According to DFT-r2SCAN, Y2Se3 in Fddd has a net magnetization of 0.00 μB per atom.